r2SCAN+rVV10 with HSE06 band edges predicts that I-42d AgAlSe2(101) on P63/mmc MoTe2(0001) has a valence offset (film less substrate) of -0.782 eV and a conduction offset (film less substrate) of 0.322 eV.

r2SCAN+rVV10 with HSE06 band edges gives P-3m1 HfTe2(0001) on F-43m BeTe(111)A, fit 3 (remark: this method failed a lab check: a barrier's change between two metals on one substrate) an electron barrier of 2.36 eV and a hole barrier of 0.0227 eV.

r2SCAN predicts that Mg6Ir2B (Pmm2) has a net magnetic moment of 0.00 μB/atom.

r2SCAN predicts that orthorhombic intermetallic Pd$_{4}$InSn (Pmc2$_{1}$) has a volume of 16.6 Å³/atom.

r2SCAN+rVV10 gives the rutile IrO$_{2}$ (110)/hexagonal AlN (10$\bar{1}$0) interface a shortest distance across of 1.49 Å and an interface dipole of 1.23 eV.

r2SCAN+rVV10 predicts that the NbS$_{2}$Br$_{2}$ homobilayer has a work of separation of 0.220 J/m², a shear stiffness of 10.4 GPa/nm and a gap between the layers' outermost nuclei of 2.48 Å.

r2SCAN+rVV10 predicts that Fm-3m Li2Te(110) on P-4m2 HgCdTe2(100) [zincblende (110)] has a work of separation of 0.724 J/m², a shortest distance across of 2.78 Å and an interface dipole of -0.416 eV.

r2SCAN+rVV10 with HSE06 band edges predicts that a film of fcc Al (111) on tetragonal SrCu$_{2}$O$_{2}$ (100) (remark: this method failed a lab check: a barrier's change between two metals on one substrate) has an electron barrier of 2.00 eV and a hole barrier of 1.09 eV.

r2SCAN gives hexagonal Ti$_{2}$SnO (titanium tin oxide) (P6$_{3}$/mmc) a formation energy of -1.40 eV/atom.

r2SCAN with HSE06 band edges gives a NiSi contact to BeTe (110) (remark: this method failed a lab check: a barrier's change between two contacts on one III–V crystal; this method failed a lab check: a barrier's change between two nitrides or other such compounds on Si or Ge) an electron barrier of 1.87 eV and a hole barrier of 0.543 eV.

r2SCAN+rVV10 with HSE06 band edges predicts that hexagonal MgTe (11$\bar{2}$0) grown on orthorhombic La$_{3}$TaO$_{7}$ (100) has a valence offset (film less substrate) of 1.41 eV and a conduction offset (film less substrate) of -0.406 eV.

r2SCAN+rVV10 predicts that the cubic IrP$_{3}$ (100)/cubic Cu$_{3}$NbSe$_{4}$ (100) interface has a shortest distance across of 2.37 Å.

r2SCAN+rVV10 gives Fm-3m Au(111) on Fd-3m ZnRh2O4(111) (remark: this method failed a lab check: work of separation) a work of separation of 1.82 J/m².

r2SCAN+rVV10 gives the Ni (001)/monoclinic tungsten trioxide-type WO$_{3}$ ($\bar{1}$01) interface (remark: this method failed a lab check: a work of adhesion's change between two substrates) a work of separation of 1.07 J/m², a work of adhesion (at most twice the metal's surface energy) of 1.07 J/m² and a contact angle of 129 degrees.

HSE06 + SOC gives the InGaAs (37.5% In)–InAlP (75% In) heterointerface grown on In$_{0.375}$Ga$_{0.625}$As(001) an electron barrier from the first layer into the second of 0.596 eV, a hole barrier from the first layer into the second of 0.564 eV, a calculated first layer's gap of 0.743 eV and a calculated second layer's gap of 1.90 eV.

r2SCAN+rVV10 gives the monoclinic ZrTe$_{3}$ (001)/cubic Ge (100) interface (remark: this method failed a lab check: work of separation) a work of separation of 0.725 J/m².